Simulation summary

Calculations on the complex formed by a H interstitial and a F-on-O substitution (Hᵢ–F(O)) in m-HfO₂ (charge +1, spin 1/2, on the O site with 3 Hf at a mean 2.08 Å, about C1 symmetry, nucleus: F with 3 Hf at 2.15 to 2.26 Å and 1 O at 2.47 Å, part of the defect, 3.9 Å from the atom with the most spin) with HSE06 (remark: this charge is never the stable one; in a test radical the isotropic part was over 25% off the all-electron value) yield a principal ¹⁹F hyperfine value (smallest in size) of -0.73 MHz, a principal ¹⁹F hyperfine value (middle in size) of 1.03 MHz, a principal ¹⁹F hyperfine value (largest in size) of -1.32 MHz and a core-polarization part of the isotropic ¹⁹F hyperfine coupling of -0.02 MHz.